| Crystal | Symmetry | Case | Functional | Remark | Result |
|---|---|---|---|---|---|
| PtAu2Zn | I-4m2 | neutral Pt-on-Au antisite (site 2 of 2), 32-atom cell, from the pure elements | WC | doubtful: it includes the strain energy of another functional's geometry | formation enthalpy -0.06 eV |
| Pt8In15Fe | F-43m | - | TM | - | density of states within about 0.4 eV of the Fermi energy 0.466 states/eV per atom; spin polarization P close to the Fermi level -16.38 %; largest local spin magnetic moment μ_spin 3.114 Bohr magnetons |
| trigonal Ta5VC3 | P3m1 | neutral missing tantalum atom (site 3 of 5), 36-atom cell, from the pure elements | MS1 | doubtful: it includes the strain energy of another functional's geometry | formation enthalpy 4.94 eV |
| trigonal SrLaIr | P3m1 | gadolinium atom occupying a lanthanum lattice site, 1 in 9 | r2SCAN | - | substitution energy E_sub 0.33 eV |
| TbTaO4 | C2/c | (010) surface, 5.5 Å film | r2SCAN | doubtful: the cell isn't fully relaxed | largest local spin magnetic moment μ_spin 5.862 Bohr magnetons |
| tetragonal Ti3ZnAl2 | P4/mmm | (101) face, 10.8 Å film | PBEsol | - | surface energy 2.16 J/m^2 |
| orthorhombic Hf4Cu4Ge2Si2Bi3Sb | Fmm2 | - | HSE06 | doubtful: it includes the strain energy of another functional's geometry | ΔE_mix vs. P-4m2 Hf2Cu2GeSiSb2 and P-4m2 Hf2Cu2GeSiBi2 2.030 meV/atom |
| tetragonal Y2Ni4Ga3Si | P-4m2 | - | HSE06 | - | density of states within about 0.4 eV of the Fermi energy 0.460 states/eV per atom |
| monoclinic Ge7Si4C | Cm | - | HSE12 | - | density of states within about 0.4 eV of the Fermi energy 0.027 states/eV per atom |
| tetragonal In6P5As | P-4m2 | antimony atom occupying a phosphorus lattice site (site 2 of 3), 1 in 10 | HSE06 | - | calculated width of the largest electronic gap close to EF 0.993 eV; calculated HOMO-LUMO energy gap ΔEHL 0.993 eV |
| trigonal TaNbVN3 | P3m1 | carbon atom occupying a nitrogen lattice site (next to 3 Nb and 3 Ta), 8.33% C | HLE17 | - | density of states within about 0.4 eV of the Fermi energy 0.310 states/eV per atom |
| tetragonal LaPtAuSi2 | P4/nmm | (100) face, 12.9 Å film | PBEsol | - | density of states within about 0.2 eV of the Fermi energy 0.488 states/eV per atom |
| Ti8Pb3SiN4 | R-3m | - | MACE-MPA-0 (machine-learned potential) | - | V/N 14.6 A^3/atom |
| rhombohedral CaHgBr2 | R-3m | - | LDA | doubtful: it relaxed to a cell whose proportions differ from the given one's by over 8%; without LO-TO splitting | highest-frequency Γ mode without LO–TO splitting 262 cm⁻¹ |
| tetragonal V2Pd | P4/nmm | (100) face, 5.9 Å film | LDA | - | magnetic moment 0.56 Bohr magnetons per atom |
| Mg3Cd3SSe5 | Cm | - | M08-HX | - | calculated bandgap 4.87 eV |